Crystal  Symmetry  System  Functional  Remark  Result
water-solvated [WO2(C2HO4)2(C2H2O4)(H2O)] complex  -  octahedral, singlet, ligand bound by 3 carboxyl O, protonated at carboxyl O ×4; ligand, in any protonation state: oxalate  ωB97M-V/SMD//B3LYP-D4 with 12 explicit outer waters  -  total intrinsic atomic orbital charge on the outer waters 0.42 e
orthorhombic (Pca2_1) ZrO2(111) ferroelectric capacitor with Ru(0001) electrodes at zero bias  -  6 cation planes thick, hcp Ru strained to fit the film, abrupt single-domain model, polarization counted from cubic fluorite, with 1/2 O added and 1/2 H added for each outermost cation at its top interface, at the top electrode  r2SCAN+rVV10  this method missed its lab check; includes any change in the interface's bonding  change in the electron barrier on polarization switching (pointing away from the electrode minus toward it) -0.33 eV; effective screening length -0.041 Å
bilayer of MoSiGeN4 (N-Ge-N-Mo-N-Si-N from the bottom) on MoSiGeN4 (N-Si-N-Mo-N-Ge-N from the bottom) in AbBcBbA BcCaCcB stacking  -  sites lettered from the bottom, anions in capitals  HSE06 on r2SCAN+rVV10 geometries  not checked against measurements  valence band maximum relative to the vacuum above (at Γ) -5.493 eV; share of the valence band maximum on layer 1 from the bottom 71 %; share of the valence band maximum on layer 2 from the bottom 29 %; conduction band minimum relative to the vacuum above (at K) -3.764 eV; share of the conduction band minimum on layer 1 from the bottom 0.00 %; share of the conduction band minimum on layer 2 from the bottom 100 %
zinc-blende GaP  F-43m  Ir on Ga's site, net spin 0 μB at charge 0 and 1 μB at charge -1, in a metastable form at charge -1  r2SCAN  the spin is unsure; such values missed their lab check  relaxation energy (charge 0, from the geometry of charge -1) 0.17 eV; Huang Rhys factor (charge 0, from the geometry of charge -1) 10; effective phonon energy (charge 0, along the 0/-1 configuration coordinate) 14 meV; relaxation energy (charge -1, from the geometry of charge 0) 0.14 eV; Huang Rhys factor (charge -1, from the geometry of charge 0) 9.2; effective phonon energy (charge -1, along the 0/-1 configuration coordinate) 13 meV
amorphous HfAl2O5  -  one Ar atom, at one cell's bottleneck, in a ring of 4 Al, 1 Hf and 5 O atoms, centred 1.84 Å from the nearest atom of the undisturbed glass, closest contact Ar to O 2.38 Å  PBE0-D3(BJ) on r2SCAN+rVV10 geometries  not checked against measurements; a learned potential made the glass; counted from a lower form of the glass  barrier to diffusion (highest point of the easiest path through the glass, relative to the lowest site) 2.61 eV
4H-carborundum  P63mc  Ti_Si-O_C complex, 4H polytype, charge +1, spin 1/2, on the hexagonal site of C and the quasi-cubic site of Si, about Cs symmetry, nucleus: Si with 3 C at 1.83 to 1.86 Å and 1 O at 1.92 Å, 3.04 Å from the atom with the most spin  DD-PBE0 on HSE06 geometries  -  net spin on the atom (in its Voronoi cell) 0.008 electrons
ZnO  P63mc  wurtzite structure, under a constant hydrostatic tension of 2 GPa, in tension along [2-1-10], other stresses relaxed, stress and strain counted from the hydrostatic state  r2SCAN  on a k-mesh that may miss the band edges  calculated band gap (at 0% tensile strain) 1.21 eV; calculated band gap (at 1% tensile strain) 1.19 eV; calculated band gap (at 2.5% tensile strain) 1.17 eV; calculated band gap (at 5% tensile strain) 1.15 eV; calculated band gap (at 7.5% tensile strain) 1.13 eV; calculated band gap (at 10% tensile strain) 1.11 eV
pristine NiAl (110) facet  -  F atom (bonded to Al of the surface) of reacted SF4 (split into S (on Al and Ni), 2 × F (on Al and Ni) and 2 × F (on Al)), coverage 1.08 per nm²  RPBE ΔSCF on r2SCAN+rVV10 geometries  not checked against measurements; other products may be lower  core-level F 1s binding-energy shift (relative to F bonded to S in gaseous SF4, a mean over 4 such atoms, after adding the adsorbate-free surface's work function) -5.06 eV